Simulation summary

- PtTi$_{2}$Hf (space group Ama2): r2SCAN volume 17.1 Å^3/atom
- FeRuTiHf (space group P4mm): PET-OMat-S (machine-learned potential) lowest optical-branch frequency at the BZ center (negative for an imaginary mode) 112.2 cm⁻¹
- Ni$_{8}$Co$_{2}$Ir (space group C2/m), -3% axial strain in the [010] direction: PET-OMat-S (machine-learned potential) volume 11.1 Å^3/atom
- Cu$_{2}$SiSe$_{3}$ (space group Cc), (010) biaxial strain, ε$_{∥}$ = -2.4%, ε$_{⊥}$ = 0: HSE06 calculated E$_{gap}$ 1.67 eV
- TaSe$_{5}$ (space group Cmcm): r2SCAN-L density of states within about 0.4 eV of the Fermi energy 0.357 states/eV per atom
- B2 AgSc (space group Pm-3m): LDA+SOC density of states within about 0.2 eV of the Fermi energy 0.866 states/eV per atom, average band velocity magnitude at E$_{F}$ 4.188 10⁵ m/s
- Al5MoRh4 (space group P4/mmm), on the lattice of Ti5MoRh4: PBEsol density of states within about 0.2 eV of the Fermi energy 0.618 states/eV per atom, degree of spin polarisation around E$_{F}$ 2.44 %, elastic stiffness constant C$_{11}$ 137.3 GPa, elastic stiffness constant C$_{12}$ 161.8 GPa, elastic stiffness constant C$_{13}$ 101.9 GPa, elastic stiffness constant C$_{33}$ 250.7 GPa
- Ta4NbW5 (space group P4/mmm): PBEsol lowest optical-branch frequency at the BZ center (negative for an imaginary mode) 42.04 cm⁻¹
- Hg4SSe3 (space group Pmm2): r2SCAN unit-cell edge length a 4.324 Å, b-axis lattice constant 8.660 Å, c-axis length 6.118 Å, ρ 7.765 g cm⁻³, average nearest-neighbor distance ⟨d$_{NN}$⟩ 2.623 Å
- Bi2RuTiO6 (space group C2/m), at 12 GPa: r2SCAN density of states within about 0.2 eV of the Fermi energy 0.298 states/eV per atom
- Cu2GeTe3 (space group Immm): PET-MAD-S 1.6 (machine-learned potential) (remark: without LO-TO splitting) highest-frequency Γ mode without LO–TO splitting 134 cm⁻¹
- gold trichloride (space group P2$_{1}$/c), pressurized to 8 GPa: rev-vdW-DF2 volume 20.0 Å^3/atom
- famatinite-type In$_{0.75}$Ga$_{0.25}$As, -3% axial strain in the [001] direction: PBEsol volume 26.5 Å^3/atom
- Zn$_{3}$Cd$_{3}$Se$_{5}$Te (space group P3m1), +0.8% biaxial strain parallel to (0001): HSE06 (remark: doubtful: two programs disagree under PBEsol) directional harmonic mean hole mass ⟨1/m$_{h}$*⟩⁻¹ 0.340 mₑ
- HfTiAs (space group P-62m): PBEsol+DMFT largest long-lived d-shell local moment in the paramagnetic state 0.215 μB, max. instantaneous d moment 1.647 μB, mass enhancement m*/m 1.160
- Ni$_{6}$Fe (space group R$\bar{3}$m): r2SCAN-L net magnetization 0.92 Bohr magnetons per atom
- tantalum monoxide (space group I$\bar{4}$m2): HSE06 density of states within about 0.4 eV of the Fermi energy 0.520 states/eV per atom
- PbPd$_{5}$Re (space group P4/mmm): PBEsol volume 16.9 Å^3/atom
- ordered Zr$_{0.75}$Ti$_{0.25}$Se$_{2}$ (space group P$\bar{4}$3m): r2SCAN volume 23.5 Å^3/atom
- ScB$_{3}$N$_{4}$ (space group P$\bar{4}$3m), P$\bar{4}$2m ordered phase: B3PW91 (remark: doubtful: it includes the strain energy of another functional's geometry) energy difference ΔE with respect to the P$\bar{4}$3m ordered configuration -0.001 meV/atom
- BiSnSe$_{3}$ (space group R$\bar{3}$): evGW@r2SCAN calculated E$_{gap}$ 0.78 eV
- In$_{6}$Sr$_{2}$Si (space group P$\bar{3}$m1): PBEsol K$_{0}$ 44 GPa
- tantalum dioxide (space group Fmm2): r2SCAN+D3(BJ) unit-cell edge length a 2.932 Å, b-axis lattice constant 9.942 Å, c-axis length 5.149 Å, ρ 9.424 g cm⁻³, average nearest-neighbor distance ⟨d$_{NN}$⟩ 2.011 Å; vs experiment: TaO2 (tetragonal, P42/mnm): density = 10 g/cm³ (298 K)
- AlAuBrI$_{3}$ (space group P1): PET-OMat-S+D3(BJ) (machine-learned potential) (remark: without LO-TO splitting) highest-frequency Γ mode without LO–TO splitting 389 cm⁻¹
- W3MoN4 (space group Fdd2): PBEsol formation energy per atom -0.36 eV atom⁻¹
- NbTiBa$_{2}$O$_{6}$ (space group P4/mmm): SevenNet-l3i5 (machine-learned potential) volume 13.8 Å^3/atom
- C$_{10}$H$_{10}$Br$_{2}$N$_{2}$Pd (space group C2/m): HSE06 calculated min. direct gap 3.610 eV
- Nb$_{2}$MgS$_{4}$ (space group Imm2), pressurized to 4 GPa: SG4 volume 17.2 Å^3/atom
- Al$_{2}$AuAgO$_{4}$ (space group P$\bar{6}$m2): MACE-MPA-0 (machine-learned potential) volume 11.5 Å^3/atom
- C$_{10}$H$_{14}$O$_{4}$Pt (space group P$\bar{1}$): rVV10 (remark: doubtful) effective mass of electrons 2.80 mₑ
- V$_{2}$MgO$_{5}$ (space group Cmcm), +2.25% [001]/[100] shear strain: HSE06 net magnetization 0.25 Bohr magnetons per atom
- RuNb3C2N2 (space group P3m1): PBEsol density of states within about 0.2 eV of the Fermi energy 0.436 states/eV per atom